According to PBEsol on HSE06 geometries, a complex of a magnesium substitutional on zirconium and a silicon substitutional on zirconium in monoclinic zirconium(IV) oxide (charge -1, spin 1/2, about C1 symmetry, nucleus: Zr with 7 O at 2.04 to 2.30 Å, 2.15 Å from the atom with the most spin) (remark: this charge is never the stable one) has a ⁹¹Zr quadrupole coupling constant CQ of -17.0 MHz and a spin density integrated over the atom's Voronoi cell of -0.009 electrons.
At the DD-PBE0 on HSE06 geometries level, a complex of a tungsten substitutional on hafnium and interstitial hydrogen in ordered Hf0.5Zr0.5O2 (space group Pc) (polar orthorhombic phase, Hf and Zr in alternate (001) planes, charge -2, spin 1/2, about C1 symmetry, nucleus: Zr with 7 O at 2.03 to 2.35 Å, 3.76 Å from the atom with the most spin) (remark: not checked against measurements) shows a ⁹¹Zr quadrupole coupling constant CQ of 25.8 MHz.